When lutetium-doped GaN, hexagonal BN-like polymorph with planarity enforced, 25% cation-site doping (stress-free, one quasi-random Ga36Lu12N48 cell) is calculated with HSE06 on r²SCAN+rVV10 geometries (remark: this method missed its lab check), the calculated band-gap energy (counting any defect levels) is 2.32 eV.
When F⁻-induced Si–O bond scission in Si(CH3)(OH)2–OH (low-k SiCOH cluster model) in aqueous solution (3 further explicit waters, etchant at 1 mol/L, associative path) is calculated with DLPNO-CCSD(T)/CBS//B3LYP-D4 plus ωB97M-V/SMD solvation (remark: this method missed its lab check; the change with temperature is unreliable), the log10(k_Eyring/s⁻¹) per bond at 80 °C with 1 mol/L etchant is -1.7.
When an Y-for-Mg substitution in tetragonal magnesium fluoride (with the pure elements as reservoirs) is calculated with rev-vdW-DF2 with HSE06 band edges (remark: not checked against measurements), the formation energy ΔE_f with the Fermi level at the center of the bandgap is -1.56 eV and the favored charge state for the Fermi level at the gap center is 1 e.
When an In atom (bonded to 6 O at 2.03 to 2.37 Å) in a-InGaZnO (In:Ga:Zn = 2:1:3) (defect-free, quenched sample 2) is calculated with HSE06 on r²SCAN geometries (remark: such values missed their lab check, which had only other elements; a learned potential made the glass), the ¹¹⁵In quadrupolar coupling constant C_Q is -323 MHz.
We ran rev-vdW-DF2 on SiH2N(C(CH3)(NCH(CH3)2))(CH(CH3)2)* → SiHN(C(CH3)(NCH(CH3)2))(CH(CH3)2)* + H* on the Ni-terminated δ-Ni2Si(100) surface (axes b < a < c) (remark: not checked against measurements) and found that its ΔE_rxn (species adsorbed separately) is 0.05 eV.
We ran HSE06 on an As-for-Si substitution next to an As-for-Si substitution in alpha-quartz silica (charge +1, spin 1/2, about C1 symmetry, nucleus: O with 1 Si at 1.65 Å and 1 As at 1.78 Å, 1.78 Å from the atom with the most spin) (remark: this charge is never the stable one) and found that its oxygen-17 hyperfine interaction tensor eigenvalue closest to zero is -20.6 MHz, its intermediate-magnitude principal value of the ¹⁷O hyperfine tensor is -21.1 MHz, its principal component of A(¹⁷O) with the largest absolute value is -144 MHz and its core spin-polarisation contribution to A_iso(¹⁷O) is 33.6 MHz.
When a surface Pt atom (bonded to 9 Pt, and to C of the adsorbate; 0.1 Å above the adsorbate-free surface's top heavy atom) beside the adsorbed product of the step RuCp2 → C10H9Ru* + H* (RuCp2 dissociates at a C-H bond of a ring) on bare Pt(111) surface (coverage 0.94 per nm²) is calculated with RPBE ΔSCF on r²SCAN+rVV10 geometries (remark: its lab check passed, but had no case like this; the program warned about the relaxation's electronic state; the product may have lower forms), the binding energy E_b of the platinum 4f7/2 level with respect to the Fermi energy after calibration to one experimental line is 71.77 eV and the Pt 4f7/2 binding energy shift relative to the substrate peak is 0.70 eV.
When an isolated pair of neutral Ba and Tl atoms (lowest electronic state found, the interaction energy over the bare nuclei's repulsion) is calculated with scalar-relativistic r²SCAN (remark: not checked against measurements), the φ(r = 0.4 Å) is 0.0577, the φ(r = 0.45 Å) is 0.0456, the φ(r = 0.5 Å) is 0.0368, the φ(r = 0.6 Å) is 0.0246, the φ(r = 0.7 Å) is 0.0167 and the φ(r = 0.8 Å) is 0.0117.